Simulation summary

vanadium trialuminide (space group I4/mmm), D0₂₂-type, tensile strain along [110] with all other stress components relaxed; r2SCAN; shortest V–Al bond length at peak stress among bonds present in the unstrained crystal 2.63 Å; largest separation of initially neighbouring vanadium and aluminum atoms at the highest stress reached 3.11 Å; minimum Al–Al distance at maximum stress among atoms that are neighbors in the unstrained crystal 2.63 Å; longest Al–Al bond length at peak stress (bonds as defined in the unstrained crystal) 3.11 Å